Calculations on face-centered cubic iridium with RPBE (remark: not checked against measurements) yield a ρλ at constant λ of 3.77 ×10⁻¹⁶ Ω m².
With LAK, we obtain for Cr$_{2}$Ti (space group Fd$\bar{3}$m, no. 227) (remark: not checked against measurements) a ρλ at constant λ of 14.0 ×10⁻¹⁶ Ω m².
Calculations on B20 RhSi (space group P213) (r2SCAN structure) with HSE06 yield a ρλ at constant λ of 93.4 ×10⁻¹⁶ Ω m².
With HSE06, we obtain for La2Zn5Sn (space group Cmcm) (r2SCAN structure, axes a < c < b) a resistivity–mean free path product for transport along a, constant-λ approximation of 18.9 ×10⁻¹⁶ Ω m², a resistivity–mean free path product for transport along b, constant-λ approximation of 51.0 ×10⁻¹⁶ Ω m², a (ρ₀λ)_c, constant mean free path of 27.6 ×10⁻¹⁶ Ω m² and a ρλ (constant λ, from direction-averaged σ) of 27.6 ×10⁻¹⁶ Ω m².
Calculations on Ru2Al3 (space group I4/mmm) with HSE06 (remark: not checked against measurements) yield a resistivity–mean free path product for transport along a, constant-λ approximation of 14.0 ×10⁻¹⁶ Ω m², a (ρ₀λ)_c, constant mean free path of 31.8 ×10⁻¹⁶ Ω m² and a ρλ averaged over directions at constant λ of 17.2 ×10⁻¹⁶ Ω m².
Calculations on NiMo$_{3}$B$_{3}$ (space group Cmcm, no. 63) (structure optimized with r2SCAN, axes chosen so that c > b > a) with r²SCAN+SOC yield a resistivity–mean free path product for transport along a, constant-λ approximation of 15.5 ×10⁻¹⁶ Ω m², a resistivity–mean free path product for transport along b, constant-λ approximation of 13.6 ×10⁻¹⁶ Ω m², a (ρ₀λ)_c, constant mean free path of 15.5 ×10⁻¹⁶ Ω m² and a ρλ (constant λ, from direction-averaged σ) of 14.8 ×10⁻¹⁶ Ω m².
With LAK, we obtain for Al$_{3}$Pd$_{2}$Ca (space group P6/mmm, no. 191) (r2SCAN lattice parameters and atomic positions) a resistivity–mean free path product for transport along a, constant-λ approximation of 22.0 ×10⁻¹⁶ Ω m², a (ρ₀λ)_c, constant mean free path of 13.1 ×10⁻¹⁶ Ω m² and a ρλ (constant λ, from direction-averaged σ) of 17.9 ×10⁻¹⁶ Ω m².
Calculations on tetragonal Mo5Si3 (space group I4/mcm) with LAK (remark: not checked against measurements) yield a resistivity–mean free path product for transport along a, constant-λ approximation of 15.3 ×10⁻¹⁶ Ω m², a (ρ₀λ)_c, constant mean free path of 18.5 ×10⁻¹⁶ Ω m² and a ρλ averaged over directions at constant λ of 16.2 ×10⁻¹⁶ Ω m².
Calculations on ScHCl (space group R$\bar{3}$m, no. 166) (r2SCAN lattice parameters and atomic positions) with r²SCAN (remark: without dispersion, so weakly bound layers or chains may lie too far apart) yield a resistivity–mean free path product for transport along a, constant-λ approximation of 49.5 ×10⁻¹⁶ Ω m², a (ρ₀λ)_c, constant mean free path of 9570 ×10⁻¹⁶ Ω m² and a ρλ (constant λ, from direction-averaged σ) of 74.1 ×10⁻¹⁶ Ω m².
Calculations on YRh2Si2 (space group I4/mmm) with HSE06 (remark: not checked against measurements) yield a resistivity–mean free path product for transport along a, constant-λ approximation of 20.5 ×10⁻¹⁶ Ω m², a (ρ₀λ)_c, constant mean free path of 11.7 ×10⁻¹⁶ Ω m² and a ρλ averaged over directions at constant λ of 16.4 ×10⁻¹⁶ Ω m².
Calculations on Ni3Sn (space group Pmmn) (with the a axis shorter than b) with TASK (remark: not checked against measurements) yield a resistivity–mean free path product for transport along a, constant-λ approximation of 8.71 ×10⁻¹⁶ Ω m², a resistivity–mean free path product for transport along b, constant-λ approximation of 12.8 ×10⁻¹⁶ Ω m², a (ρ₀λ)_c, constant mean free path of 9.57 ×10⁻¹⁶ Ω m² and a ρλ averaged over directions at constant λ of 10.1 ×10⁻¹⁶ Ω m².
Calculations on filled skutterudite SnCo$_{4}$Sb$_{12}$ (r2SCAN lattice parameters and atomic positions) with PBEsol yield a ρλ at constant λ of 27.1 ×10⁻¹⁶ Ω m².
With r²SCAN, we obtain for half-Heusler MgNiSb (space group F-43m) (remark: not checked against measurements) a ρλ at constant λ of 10.5 ×10⁻¹⁶ Ω m².
With r²SCAN+SOC, we obtain for rock-salt lanthanum monoselenide (r2SCAN lattice parameters and atomic positions) (remark: without dispersion, so weakly bound layers or chains may lie too far apart) a ρλ at constant λ of 12.3 ×10⁻¹⁶ Ω m².
Calculations on BaAu2 (space group P6/mmm) (r2SCAN structure) with PBEsol yield a resistivity–mean free path product for transport along a, constant-λ approximation of 19.9 ×10⁻¹⁶ Ω m², a (ρ₀λ)_c, constant mean free path of 36.7 ×10⁻¹⁶ Ω m² and a ρλ (constant λ, from direction-averaged σ) of 23.5 ×10⁻¹⁶ Ω m².
Calculations on Mg$_{4}$BaSi$_{3}$ (space group P4/mmm, no. 123) (r2SCAN lattice parameters and atomic positions) with LAK (remark: its Fermi surface is small, so slight doping could change this greatly) yield a resistivity–mean free path product for transport along a, constant-λ approximation of 189 ×10⁻¹⁶ Ω m², a (ρ₀λ)_c, constant mean free path of 327 ×10⁻¹⁶ Ω m² and a ρλ (constant λ, from direction-averaged σ) of 220 ×10⁻¹⁶ Ω m².
With r²SCAN+SOC, we obtain for FeB-type hafnium monosilicide (space group Pnma, no. 62) (remark: not checked against measurements) a resistivity–mean free path product for transport along a, constant-λ approximation of 39.7 ×10⁻¹⁶ Ω m², a resistivity–mean free path product for transport along b, constant-λ approximation of 35.1 ×10⁻¹⁶ Ω m², a (ρ₀λ)_c, constant mean free path of 47.6 ×10⁻¹⁶ Ω m² and a ρλ averaged over directions at constant λ of 40.2 ×10⁻¹⁶ Ω m².
Calculations on rock-salt hafnium monocarbide (r2SCAN lattice parameters and atomic positions) with LAK yield a ρλ at constant λ of 28.2 ×10⁻¹⁶ Ω m².
Calculations on Pd$_{2}$NiTe$_{2}$ (space group Ibam, no. 72) (relaxed using the r2SCAN functional, c the shortest axis and b the longest) with PBEsol yield a resistivity–mean free path product for transport along a, constant-λ approximation of 17.5 ×10⁻¹⁶ Ω m², a resistivity–mean free path product for transport along b, constant-λ approximation of 16.4 ×10⁻¹⁶ Ω m², a (ρ₀λ)_c, constant mean free path of 18.3 ×10⁻¹⁶ Ω m² and a ρλ (constant λ, from direction-averaged σ) of 17.3 ×10⁻¹⁶ Ω m².
With PBEsol, we obtain for AlPt$_{2}$ (space group Pnma, no. 62) (after r2SCAN structural relaxation, unit cell with b < a < c) a resistivity–mean free path product for transport along a, constant-λ approximation of 24.3 ×10⁻¹⁶ Ω m², a resistivity–mean free path product for transport along b, constant-λ approximation of 14.9 ×10⁻¹⁶ Ω m², a (ρ₀λ)_c, constant mean free path of 12.4 ×10⁻¹⁶ Ω m² and a ρλ (constant λ, from direction-averaged σ) of 15.8 ×10⁻¹⁶ Ω m².
Calculations on D022 Ga$_{3}$Hf (space group I4/mmm, no. 139) (r2SCAN lattice parameters and atomic positions) with LAK yield a resistivity–mean free path product for transport along a, constant-λ approximation of 14.5 ×10⁻¹⁶ Ω m², a (ρ₀λ)_c, constant mean free path of 16.4 ×10⁻¹⁶ Ω m² and a ρλ (constant λ, from direction-averaged σ) of 15.1 ×10⁻¹⁶ Ω m².
With r²SCAN+SOC, we obtain for AlNi$_{8}$Lu$_{3}$ (space group P6$_{3}$/mmc, no. 194) (r2SCAN lattice parameters and atomic positions) a resistivity–mean free path product for transport along a, constant-λ approximation of 25.1 ×10⁻¹⁶ Ω m², a (ρ₀λ)_c, constant mean free path of 13.6 ×10⁻¹⁶ Ω m² and a ρλ (constant λ, from direction-averaged σ) of 19.6 ×10⁻¹⁶ Ω m².
Calculations on D022 titanium trialuminide (D0_22 structure) with r²SCAN (remark: not checked against measurements) yield a resistivity–mean free path product for transport along a, constant-λ approximation of 14.0 ×10⁻¹⁶ Ω m², a (ρ₀λ)_c, constant mean free path of 15.1 ×10⁻¹⁶ Ω m² and a ρλ averaged over directions at constant λ of 14.3 ×10⁻¹⁶ Ω m².
With r²SCAN, we obtain for PtYSi (space group Pnma, no. 62) (after r2SCAN structural relaxation, unit cell with b < a < c) a resistivity–mean free path product for transport along a, constant-λ approximation of 23.4 ×10⁻¹⁶ Ω m², a resistivity–mean free path product for transport along b, constant-λ approximation of 10.8 ×10⁻¹⁶ Ω m², a (ρ₀λ)_c, constant mean free path of 21.9 ×10⁻¹⁶ Ω m² and a ρλ (constant λ, from direction-averaged σ) of 16.6 ×10⁻¹⁶ Ω m².